According to HSE06, a N_O-N_O pair in bixbyite In₂O₃ [Ia3̄] (charge +3, spin 1/2, about C1 symmetry, nucleus: In with 5 O at 2.09 to 2.18 Å, 3.58 Å from the atom with the most spin) (remark: the isotropic part lacks core polarization) has a ¹¹⁵In hyperfine A-tensor eigenvalue with the smallest absolute value of 7.79 MHz, an intermediate-magnitude principal value of the ¹¹⁵In hyperfine tensor of 8.13 MHz and a largest-magnitude principal component of the indium-115 hyperfine interaction of 13.2 MHz.
According to HSE06, a Hf_In-V_Ga pair in InGaZnO₄ [P2/m] (Ga and Zn ordered in rows, charge -1, spin 1/2, on the In site with 6 O at a mean 2.19 Å, about C1 symmetry, nucleus: In with 6 O at 2.13 to 2.22 Å, 4.87 Å from the atom with the most spin) (remark: the isotropic part lacks core polarization) has a ¹¹⁵In hyperfine A-tensor eigenvalue with the smallest absolute value of -3.71 MHz, an intermediate-magnitude principal value of the ¹¹⁵In hyperfine tensor of -4.49 MHz and a largest-magnitude principal component of the indium-115 hyperfine interaction of -4.54 MHz.